First-principles data

dicopper tin trisulfide (Cu2SnS3) (Cm, #8), Imm2-ordered by DFT-r2SCAN => ΔE vs. Cc order -0.049 meV atom⁻¹
ordered NbAs0.5P0.5 (Cm, #8) by r2SCAN+rVV10 (remark: doubtful: it includes the strain energy of another functional's geometry) => ΔE vs. Cc order 4.774 meV atom⁻¹
orthorhombic copper germanium selenide by DFT (LDA) (remark: doubtful: it includes the strain energy of another functional's geometry) => ΔE vs. Cc order -1.482 meV atom⁻¹